Task: estimate the binary-encounter-Bethe (BEB) theory on Hartree-Fock orbitals with an ωB97M-V threshold result for gaseous BiPh (name: phenylbismuth) (remark: not checked against measurements).
Answer: electron-impact ionization rate coefficient (Maxwellian electrons, kT = 2 eV) 1.3e-15 m³/s, electron-impact ionization rate coefficient (Maxwellian electrons, kT = 3 eV) 7.3e-15 m³/s, electron-impact ionization rate coefficient (Maxwellian electrons, kT = 5 eV) 3.5e-14 m³/s and electron-impact ionization rate coefficient (Maxwellian electrons, kT = 10 eV) 1.5e-13 m³/s

Q: What does binary-encounter-Bethe (BEB) theory on Hartree-Fock orbitals with an ωB97M-V threshold give for gaseous SrCp (name: (cyclopentadienyl)strontium) (remark: not checked against measurements)?
A: The electron-impact ionization rate coefficient (Maxwellian electrons, kT = 2 eV) is 7.3e-15 m³/s, the electron-impact ionization rate coefficient (Maxwellian electrons, kT = 3 eV) is 2.3e-14 m³/s, the electron-impact ionization rate coefficient (Maxwellian electrons, kT = 5 eV) is 6.6e-14 m³/s and the electron-impact ionization rate coefficient (Maxwellian electrons, kT = 10 eV) is 1.9e-13 m³/s.

Q: What does binary-encounter-Bethe (BEB) theory on Hartree-Fock orbitals with an ωB97M-V threshold give for gaseous ZnEtBr (name: bromo(ethyl)zinc) (remark: not checked against measurements)?
A: The electron-impact ionization rate coefficient (Maxwellian electrons, kT = 2 eV) is 3.3e-16 m³/s, the electron-impact ionization rate coefficient (Maxwellian electrons, kT = 3 eV) is 2.8e-15 m³/s, the electron-impact ionization rate coefficient (Maxwellian electrons, kT = 5 eV) is 1.8e-14 m³/s and the electron-impact ionization rate coefficient (Maxwellian electrons, kT = 10 eV) is 8.9e-14 m³/s.

Task: estimate the binary-encounter-Bethe (BEB) theory on Hartree-Fock orbitals with an ωB97M-V threshold result for gaseous ZnEt2(thf) (name: diethyl(tetrahydrofuran)zinc) (remark: not checked against measurements).
Answer: electron-impact ionization rate coefficient (Maxwellian electrons, kT = 2 eV) 6.9e-16 m³/s, electron-impact ionization rate coefficient (Maxwellian electrons, kT = 3 eV) 4.9e-15 m³/s, electron-impact ionization rate coefficient (Maxwellian electrons, kT = 5 eV) 3.1e-14 m³/s and electron-impact ionization rate coefficient (Maxwellian electrons, kT = 10 eV) 1.7e-13 m³/s

Q: What does binary-encounter-Bethe (BEB) theory on Hartree-Fock orbitals with an ωB97M-V threshold give for gaseous RuBr(CO)4 (name: bromotetracarbonylruthenium) (remark: not checked against measurements; Hartree-Fock's electronic state may differ from DFT's)?
A: The electron-impact ionization rate coefficient (Maxwellian electrons, kT = 2 eV) is 5.6e-16 m³/s, the electron-impact ionization rate coefficient (Maxwellian electrons, kT = 3 eV) is 3.9e-15 m³/s, the electron-impact ionization rate coefficient (Maxwellian electrons, kT = 5 eV) is 2.3e-14 m³/s and the electron-impact ionization rate coefficient (Maxwellian electrons, kT = 10 eV) is 1.2e-13 m³/s.

Task: estimate the binary-encounter-Bethe (BEB) theory on Hartree-Fock orbitals with an ωB97M-V threshold result for gaseous InCl2Br (name: bromodichloroindium) (remark: not checked against measurements).
Answer: electron-impact ionization rate coefficient (Maxwellian electrons, kT = 2 eV) 2.2e-16 m³/s, electron-impact ionization rate coefficient (Maxwellian electrons, kT = 3 eV) 2.3e-15 m³/s, electron-impact ionization rate coefficient (Maxwellian electrons, kT = 5 eV) 1.7e-14 m³/s and electron-impact ionization rate coefficient (Maxwellian electrons, kT = 10 eV) 9.2e-14 m³/s

Q: What does binary-encounter-Bethe (BEB) theory on Hartree-Fock orbitals with an ωB97M-V threshold give for gaseous RuH3 (name: ruthenium trihydride) (remark: not checked against measurements; Hartree-Fock's electronic state may differ from DFT's)?
A: The electron-impact ionization rate coefficient (Maxwellian electrons, kT = 2 eV) is 2.8e-16 m³/s, the electron-impact ionization rate coefficient (Maxwellian electrons, kT = 3 eV) is 2.1e-15 m³/s, the electron-impact ionization rate coefficient (Maxwellian electrons, kT = 5 eV) is 1.2e-14 m³/s and the electron-impact ionization rate coefficient (Maxwellian electrons, kT = 10 eV) is 5.8e-14 m³/s.

Task: estimate the binary-encounter-Bethe (BEB) theory on Hartree-Fock orbitals with an ωB97M-V threshold result for gaseous SiMe(NEt2) (name: (diethylamido)(methyl)silicon) (remark: not checked against measurements).
Answer: electron-impact ionization rate coefficient (Maxwellian electrons, kT = 2 eV) 8.6e-16 m³/s, electron-impact ionization rate coefficient (Maxwellian electrons, kT = 3 eV) 5.2e-15 m³/s, electron-impact ionization rate coefficient (Maxwellian electrons, kT = 5 eV) 2.9e-14 m³/s and electron-impact ionization rate coefficient (Maxwellian electrons, kT = 10 eV) 1.4e-13 m³/s

Task: estimate the binary-encounter-Bethe (BEB) theory on Hartree-Fock orbitals with an ωB97M-V threshold result for gaseous Fe(CO)3(NH3) (name: amminetricarbonyliron) (remark: not checked against measurements; Hartree-Fock's electronic state may differ from DFT's).
Answer: electron-impact ionization rate coefficient (Maxwellian electrons, kT = 2 eV) 8.6e-16 m³/s, electron-impact ionization rate coefficient (Maxwellian electrons, kT = 3 eV) 4.1e-15 m³/s, electron-impact ionization rate coefficient (Maxwellian electrons, kT = 5 eV) 1.9e-14 m³/s and electron-impact ionization rate coefficient (Maxwellian electrons, kT = 10 eV) 8.6e-14 m³/s

Task: estimate the binary-encounter-Bethe (BEB) theory on Hartree-Fock orbitals with an ωB97M-V threshold result for gaseous La(iPrCp)2 (name: bis(isopropylcyclopentadienyl)lanthanum) (remark: not checked against measurements; Hartree-Fock's electronic state may differ from DFT's).
Answer: electron-impact ionization rate coefficient (Maxwellian electrons, kT = 2 eV) 8.9e-15 m³/s, electron-impact ionization rate coefficient (Maxwellian electrons, kT = 3 eV) 2.9e-14 m³/s, electron-impact ionization rate coefficient (Maxwellian electrons, kT = 5 eV) 9.8e-14 m³/s and electron-impact ionization rate coefficient (Maxwellian electrons, kT = 10 eV) 3.6e-13 m³/s

Q: What does binary-encounter-Bethe (BEB) theory on Hartree-Fock orbitals with an ωB97M-V threshold give for gaseous W(CO)5(N2) (name: pentacarbonyl(dinitrogen)tungsten) (remark: not checked against measurements; its ionization threshold is unsure; Hartree-Fock's electronic state may differ from DFT's)?
A: The electron-impact ionization rate coefficient (Maxwellian electrons, kT = 2 eV) is 1.1e-15 m³/s, the electron-impact ionization rate coefficient (Maxwellian electrons, kT = 3 eV) is 5.7e-15 m³/s, the electron-impact ionization rate coefficient (Maxwellian electrons, kT = 5 eV) is 2.8e-14 m³/s and the electron-impact ionization rate coefficient (Maxwellian electrons, kT = 10 eV) is 1.3e-13 m³/s.

Task: estimate the binary-encounter-Bethe (BEB) theory on Hartree-Fock orbitals with an ωB97M-V threshold result for gaseous Si(OMe)2 (name: dimethoxosilicon) (remark: not checked against measurements).
Answer: electron-impact ionization rate coefficient (Maxwellian electrons, kT = 2 eV) 2.9e-16 m³/s, electron-impact ionization rate coefficient (Maxwellian electrons, kT = 3 eV) 2.2e-15 m³/s, electron-impact ionization rate coefficient (Maxwellian electrons, kT = 5 eV) 1.4e-14 m³/s and electron-impact ionization rate coefficient (Maxwellian electrons, kT = 10 eV) 7.3e-14 m³/s

Q: What does binary-encounter-Bethe (BEB) theory on Hartree-Fock orbitals with an ωB97M-V threshold give for gaseous GaHMe (name: hydrido(methyl)gallium) (remark: not checked against measurements)?
A: The electron-impact ionization rate coefficient (Maxwellian electrons, kT = 2 eV) is 5.2e-16 m³/s, the electron-impact ionization rate coefficient (Maxwellian electrons, kT = 3 eV) is 2.8e-15 m³/s, the electron-impact ionization rate coefficient (Maxwellian electrons, kT = 5 eV) is 1.3e-14 m³/s and the electron-impact ionization rate coefficient (Maxwellian electrons, kT = 10 eV) is 5.7e-14 m³/s.

Task: estimate the binary-encounter-Bethe (BEB) theory on Hartree-Fock orbitals with an ωB97M-V threshold result for gaseous Sn(OtBu)3 (name: tris(tert-butoxo)tin) (remark: not checked against measurements).
Answer: electron-impact ionization rate coefficient (Maxwellian electrons, kT = 2 eV) 5.8e-16 m³/s, electron-impact ionization rate coefficient (Maxwellian electrons, kT = 3 eV) 5.2e-15 m³/s, electron-impact ionization rate coefficient (Maxwellian electrons, kT = 5 eV) 4e-14 m³/s and electron-impact ionization rate coefficient (Maxwellian electrons, kT = 10 eV) 2.3e-13 m³/s

Task: estimate the binary-encounter-Bethe (BEB) theory on Hartree-Fock orbitals with an ωB97M-V threshold result for gaseous RuCl(CO)4 (name: tetracarbonylchlororuthenium) (remark: not checked against measurements; Hartree-Fock's electronic state may differ from DFT's).
Answer: electron-impact ionization rate coefficient (Maxwellian electrons, kT = 2 eV) 4.1e-16 m³/s, electron-impact ionization rate coefficient (Maxwellian electrons, kT = 3 eV) 3e-15 m³/s, electron-impact ionization rate coefficient (Maxwellian electrons, kT = 5 eV) 1.9e-14 m³/s and electron-impact ionization rate coefficient (Maxwellian electrons, kT = 10 eV) 1e-13 m³/s

Q: What does binary-encounter-Bethe (BEB) theory on Hartree-Fock orbitals with an ωB97M-V threshold give for gaseous PbS (name: lead monosulfide) (remark: not checked against measurements; too low, as an outer core shell is left out)?
A: The electron-impact ionization rate coefficient (Maxwellian electrons, kT = 2 eV) is 9.2e-16 m³/s, the electron-impact ionization rate coefficient (Maxwellian electrons, kT = 3 eV) is 5.5e-15 m³/s, the electron-impact ionization rate coefficient (Maxwellian electrons, kT = 5 eV) is 2.6e-14 m³/s and the electron-impact ionization rate coefficient (Maxwellian electrons, kT = 10 eV) is 9.6e-14 m³/s.